{"formula": "cubic InP", "sg": "#216", "case": "P primary knock-on atom (PKA), bonded to 4 In, 144-atom cell at 0 K, kicked along [0.75 0.4 1], 54° from pointing at a bonded neighbour, on a line that passes 1.4 Å from the P atom 3.9 Å ahead", "xc": "r2SCAN molecular dynamics", "remark": "not checked against measurements; may be off, as a trajectory didn't conserve energy well; from the kinematics of one head-on collision with a free atom", "E_min of H ions to transfer Ed (any surviving defect) [eV]": 85.2, "E_min of He ions to transfer Ed (any surviving defect) [eV]": 25.7, "E_min of B ions to transfer Ed (any surviving defect) [eV]": 13.6, "E_min of F ions to transfer Ed (any surviving defect) [eV]": 11.0, "E_min of Ar ions to transfer Ed (any surviving defect) [eV]": 10.6, "E_min of As ions to transfer Ed (any surviving defect) [eV]": 12.6}
{"formula": "SiO2", "case": "Si primary knock-on atom (PKA), α-quartz structure, bonded to 4 O, 180-atom cell at 0 K, kicked about 3° off [10-10], 50° from pointing at a bonded neighbour, on a line that passes 1.0 Å from the O atom 4.0 Å ahead", "xc": "r2SCAN molecular dynamics", "remark": "this method missed its lab check in oxides; from the kinematics of one head-on collision with a free atom", "E_min of H ions to transfer Ed (any surviving defect) [eV]": 256, "E_min of He ions to transfer Ed (any surviving defect) [eV]": 78.3, "E_min of B ions to transfer Ed (any surviving defect) [eV]": 42.6, "E_min of F ions to transfer Ed (any surviving defect) [eV]": 35.5, "E_min of Ar ions to transfer Ed (any surviving defect) [eV]": 35.3, "E_min of As ions to transfer Ed (any surviving defect) [eV]": 43.1}
{"formula": "Sb2Te3", "case": "Te primary knock-on atom (PKA), tetradymite structure, bonded to 3 Sb, 140-atom cell at 0 K, at r2SCAN+rVV10's lattice, kicked about 3° off the line of one of its bonds, towards that neighbour, 3° from pointing at a bonded neighbour, 53° from the c axis, on a line that passes 0.2 Å from the Sb atom 3.0 Å ahead", "xc": "r2SCAN molecular dynamics", "remark": "not checked against measurements; may depend on the cell's size, as an interstitial ended nearer an image of its vacancy; a replacement chain ran right across the periodic cell, so a large crystal's damage may differ; from the kinematics of one head-on collision with a free atom", "E_min of H ions to transfer Ed (any surviving defect) [eV]": 1100, "E_min of He ions to transfer Ed (any surviving defect) [eV]": 290, "E_min of B ions to transfer Ed (any surviving defect) [eV]": 119, "E_min of F ions to transfer Ed (any surviving defect) [eV]": 75.8, "E_min of Ar ions to transfer Ed (any surviving defect) [eV]": 47.1, "E_min of As ions to transfer Ed (any surviving defect) [eV]": 36.7}
{"formula": "hexagonal GaN", "sg": "#186", "case": "Ga primary knock-on atom (PKA), wurtzite structure, bonded to 4 N, 192-atom cell at 0 K, kicked about 3° off the line of one of its bonds, towards that neighbour, 3° from pointing at a bonded neighbour, 108° from the c axis, on a line that passes 0.1 Å from the N atom 1.9 Å ahead", "xc": "r2SCAN molecular dynamics", "remark": "not checked against measurements; from the kinematics of one head-on collision with a free atom", "E_min of H ions to transfer Ed (any surviving defect) [eV]": 463, "E_min of He ions to transfer Ed (any surviving defect) [eV]": 127, "E_min of B ions to transfer Ed (any surviving defect) [eV]": 55.9, "E_min of F ions to transfer Ed (any surviving defect) [eV]": 38.6, "E_min of Ar ions to transfer Ed (any surviving defect) [eV]": 28.1, "E_min of As ions to transfer Ed (any surviving defect) [eV]": 26.0}